First-principles data

Q: What does LAK on r2SCAN geometries give for an O atom (neighbours In at 2.11 Å (which has 5 O), In at 2.15 Å (6 O), In at 2.23 Å (4 O), In at 2.38 Å (6 O); 1.89 Å from the defect) at an O vacancy (charge 0; the missing O was bonded to 3 In; nearest metals In at 2.1 Å, In at 2.2 Å, In at 2.8 Å, In at 3.6 Å and In at 3.6 Å) in In-Ga-Zn oxide (amorphous, 10:1:1 metal atomic ratio) (remark: such values missed their lab check; a learned potential made the glass; it may ionize in a larger cell; includes a lasting rearrangement of the glass)?
A: The quadrupole coupling C_Q of ¹⁷O is 2.27 MHz and the field-gradient asymmetry η is 0.78.

Q: What does LAK on r2SCAN geometries give for an O atom (bonded to 1 In and 2 Ga; to 2 In and 2 Ga without the defect; 3.15 Å from the defect) at interstitial H (charge +1; as a hydroxyl; nearest metals Ga at 2.3 Å, Ga at 2.4 Å, In at 2.8 Å, Ga at 3.0 Å and Ga at 3.0 Å) in amorphous In-Ga-O with In:Ga = 1:2 (remark: such values missed their lab check; a learned potential made the glass)?
A: The quadrupole coupling C_Q of ¹⁷O is 4.37 MHz.

Task: estimate the r²SCAN result for an O atom (bonded to 2 In and 1 Ga; 3.32 Å from the defect) at interstitial H (charge -1; as a hydroxyl; nearest metals Ga at 2.5 Å, Ga at 2.5 Å, Ga at 2.6 Å, Ga at 2.6 Å and Ga at 2.9 Å) in amorphous In-Ga-O with In:Ga = 1:5 (remark: such values missed their lab check; a learned potential made the glass; metals trap two of the electrons, and in HSE06 such forms are almost never as stable as charge +1; includes a lasting rearrangement of the glass).
Answer: quadrupole coupling C_Q of ¹⁷O 3.81 MHz and field-gradient asymmetry η 0.62

Task: estimate the HSE06 on r2SCAN geometries result for an O atom (bonded to 3 In at 2.07 to 2.14 Å) in amorphous In-Zn-O with In:Zn = 5:1 (quenched structure 4, no defects) (remark: such values missed their lab check; a learned potential made the glass).
Answer: quadrupole coupling C_Q of ¹⁷O 5.62 MHz

Q: What does HSE06 on r2SCAN geometries give for an O atom (bonded to 2 Ga and 1 Zn at 1.82 to 2.03 Å) in amorphous Ga-Zn oxide (Ga:Zn = 5:1) (defect-free, quenched sample 8) (remark: such values missed their lab check; a learned potential made the glass)?
A: The quadrupole coupling C_Q of ¹⁷O is 5.98 MHz.

Q: What does HSE06 on r2SCAN geometries give for an O atom (bonded to 3 In; to 3 In and 1 Ga without the defect; 2.26 Å from the defect) at an O vacancy with one H 3.2 Å away (charge -1; as H on metal; the missing O was bonded to 3 In and 1 Ga; the metals nearest to the vacant site are Ga at 1.7 Å, In at 1.8 Å, In at 2.5 Å, Ga at 3.6 Å and Ga at 3.7 Å) in amorphous In-Ga-O with In:Ga = 1:1 (remark: such values missed their lab check; a learned potential made the glass; metals trap two of the electrons, and in HSE06 such forms are almost never as stable as charge +1)?
A: The quadrupole coupling C_Q of ¹⁷O is 4.21 MHz.

Q: What does HSE06 on r2SCAN geometries give for an O atom (bonded to 1 In and 3 Ga; 2.41 Å from the defect) at an O vacancy (charge +2; the missing O was bonded to 1 In and 2 Ga; nearest metals Ga at 2.1 Å, Ga at 2.2 Å, In at 2.8 Å, In at 3.4 Å and In at 3.5 Å) in amorphous In-Ga-Zn oxide (In:Ga:Zn = 3:1:1) (remark: such values missed their lab check; a learned potential made the glass)?
A: The quadrupole coupling C_Q of ¹⁷O is -3.37 MHz.

Q: What does r²SCAN give for an O atom (bonded to 2 In and 1 Ga; 2.70 Å from the defect) at an O vacancy holding two H (charge +2; as one H on metal and a hydroxyl; the missing O was bonded to 1 In and 2 Zn; nearest metals Zn at 1.9 Å, Zn at 2.0 Å, In at 2.1 Å, In at 3.3 Å and Ga at 3.4 Å) in amorphous In-Ga-Zn oxide (In:Ga:Zn = 3:1:2) (remark: such values missed their lab check; a learned potential made the glass)?
A: The quadrupole coupling C_Q of ¹⁷O is 5.59 MHz and the field-gradient asymmetry η is 0.54.

Q: What does r²SCAN give for an O atom (bonded to 3 Ga; 3.78 Å from the defect) at interstitial H (charge +1; as a hydroxyl; nearest metals Ga at 2.5 Å, Ga at 2.5 Å, Ga at 2.8 Å, Ga at 2.9 Å and Ga at 3.2 Å) in amorphous form of Ga2O3 (remark: such values missed their lab check; a learned potential made the glass; includes a lasting rearrangement of the glass)?
A: The quadrupole coupling C_Q of ¹⁷O is 6.07 MHz and the field-gradient asymmetry η is 0.17.

Q: What does r²SCAN give for an O atom (bonded to 3 In and 1 Zn at 2.11 to 2.26 Å) in amorphous In-Zn oxide (In:Zn = 2:1) (defect-free, quenched sample 7) (remark: such values missed their lab check; a learned potential made the glass)?
A: The quadrupole coupling C_Q of ¹⁷O is 2.63 MHz and the field-gradient asymmetry η is 0.48.

Q: What does r²SCAN give for an O atom (bonded to 4 Zn; 3.48 Å from the defect) at interstitial H (charge -1; as a hydroxyl; nearest metals Zn at 2.5 Å, Zn at 2.5 Å, Zn at 2.6 Å, Zn at 2.6 Å and Zn at 2.9 Å) in amorphous Ga-Zn-O with Ga:Zn = 1:5 (remark: such values missed their lab check; a learned potential made the glass; it may ionize in a larger cell; metals trap two of the electrons, and in HSE06 such forms are almost never as stable as charge +1; includes a lasting rearrangement of the glass)?
A: The quadrupole coupling C_Q of ¹⁷O is -3.21 MHz and the field-gradient asymmetry η is 0.26.

Q: What does LAK on r2SCAN geometries give for an O atom (bonded to 1 Ga and 3 Zn; 2.77 Å from the defect) at an O vacancy holding one H (charge -1; as H on metal; the missing O was bonded to 4 Zn; nearest metals Zn at 1.7 Å, Zn at 2.0 Å, Zn at 2.3 Å, Zn at 2.7 Å and Zn at 3.3 Å) in amorphous Ga-Zn-O with Ga:Zn = 1:2 (remark: such values missed their lab check; a learned potential made the glass; it may ionize in a larger cell; metals trap two of the electrons, and in HSE06 such forms are almost never as stable as charge +1; includes a lasting rearrangement of the glass)?
A: The quadrupole coupling C_Q of ¹⁷O is -3.94 MHz.

Task: estimate the r²SCAN result for an O atom (bonded to 2 In and 2 Ga at 1.88 to 2.61 Å) in In-Ga-Zn oxide (amorphous, 2:3:1 metal atomic ratio) (quenched structure 7, no defects) (remark: such values missed their lab check; a learned potential made the glass).
Answer: quadrupole coupling C_Q of ¹⁷O 4.58 MHz and field-gradient asymmetry η 0.53

Task: estimate the LAK on r2SCAN geometries result for an O atom (bonded to 1 In, 1 Ga and 1 Zn; 3.87 Å from the defect) at interstitial H (charge -1; as a hydroxyl; nearest metals In at 2.4 Å, Ga at 2.5 Å, In at 2.5 Å, In at 2.6 Å and Zn at 2.7 Å) in In-Ga-Zn oxide (amorphous, 4:1:1 metal atomic ratio) (remark: such values missed their lab check; a learned potential made the glass; it may ionize in a larger cell; metals trap two of the electrons, and in HSE06 such forms are almost never as stable as charge +1; includes a lasting rearrangement of the glass; the sign means little, as η is near 1).
Answer: quadrupole coupling C_Q of ¹⁷O 3.34 MHz

Q: What does LAK on r2SCAN geometries give for an O atom (neighbours Ga at 1.91 Å (which has 5 O), Ga at 2.02 Å (4 O), In at 2.32 Å (6 O), In at 2.35 Å (6 O); 1.75 Å from the defect) at an O vacancy (charge +2; the missing O was bonded to 3 Ga; nearest metals Ga at 1.6 Å, Ga at 2.3 Å, Ga at 3.0 Å, Ga at 3.2 Å and Ga at 3.3 Å) in amorphous In-Ga-Zn oxide (In:Ga:Zn = 1:4:1) (remark: such values missed their lab check; a learned potential made the glass; includes a lasting rearrangement of the glass)?
A: The quadrupole coupling C_Q of ¹⁷O is -2.69 MHz and the field-gradient asymmetry η is 0.82.

Q: What does LAK on r2SCAN geometries give for an O atom (bonded to 2 Ga and 2 Zn; 2.31 Å from the defect) at an O vacancy (charge +2; the missing O was bonded to 2 In, 1 Ga and 1 Zn; nearest metals In at 2.3 Å, In at 2.3 Å, Ga at 2.3 Å, Zn at 2.4 Å and Ga at 3.6 Å) in In-Ga-Zn oxide (amorphous, 3:2:1 metal atomic ratio) (remark: such values missed their lab check; a learned potential made the glass; includes a lasting rearrangement of the glass)?
A: The quadrupole coupling C_Q of ¹⁷O is -1.83 MHz.